Simulation summary

α-Al2O3 [R-3c], Ca on Al's site, charge 0, spin 1/2, about C1 symmetry, nucleus: O with 4 Al at 1.84 to 1.98 Å, 4.92 Å from the atom with the most spin
functional: DD-PBE0 on HSE06 geometries
¹⁷O isotropic hyperfine coupling constant: -3.38 MHz
uniaxial hyperfine constant b of the oxygen-17 nucleus (A∥ = a + 2b): -3.49 MHz
¹⁷O NQCC: 2.26 MHz
net spin within the atom's Voronoi cell: 0.018 electrons

m-HfO2, Si_Hf-Ti_Hf associate, charge +1, spin 1/2, about C1 symmetry, nucleus: O with 3 Hf at 2.06 to 2.16 Å, 2.57 Å from the atom with the most spin
functional: PBEsol on HSE06 geometries
remark: a lower, rearranged state exists
¹⁷O isotropic hyperfine coupling constant: -4.86 MHz
uniaxial hyperfine constant b of the oxygen-17 nucleus (A∥ = a + 2b): -3.07 MHz
¹⁷O NQCC: -1.14 MHz
net spin within the atom's Voronoi cell: 0.018 electrons